{"compound": "RuIr", "space_group": "P-3m1", "method": "DFT-r2SCAN", "energy of formation [eV/atom]": -0.02}